Simulation summary

| formula | space group | system | theory | result | lab value |
|---|---|---|---|---|---|
| TaRhCo2 | P4/mmm | - | PBEsol | density of states within about 0.4 eV of the Fermi energy 0.952 states/eV per atom | - |
| Pb3 S4 Se1 Sn2 | I4mm | - | PBEsol | minimum optical phonon frequency ω<sub>min</sub> at the Γ point (imaginary modes negative) -47.90 cm-1 | - |
| Ga2 Sn1 Ti5 | Fmmm | neutral tin vacancy, cell size N<sub>atoms</sub> = 32 | r2SCAN | density of states within about 0.4 eV of the Fermi energy 1.006 states/eV per atom | - |
| Cd4Hg3Te7 | R3m | Mg substituting for Cd (site 3 of 4), 1 in 12 | HSE06 | energy of substitution -0.9 eV | - |
| Cr1 I3 | P-31m | - | LDA | computed largest E<sub>g</sub> near the Fermi energy 0.739 eV; computed E<sub>LUMO</sub> − E<sub>HOMO</sub> 0.739 eV | Cr1 I3 (phase not stated): optical gap = 1.3 eV (single crystal, 1.5 K, absorption edge, in saturating magnetic field, optical absorption) |
| wolframite-type MgWO4 | P2/c | (001) surface, 7.4 Å film | PBE0@PBE | electron affinity 3.2 eV | - |
| Al1 Ga3 In6 P10 | Pm | - | PBEsol | CBM effective mass 0.09 m_e | - |
| Ge4 Ni2 Pd1 | R-3m | neutral germanium vacancy (10-fold site), cell size N<sub>atoms</sub> = 28 | PBEsol | density of states within about 0.4 eV of the Fermi energy 0.361 states/eV per atom | - |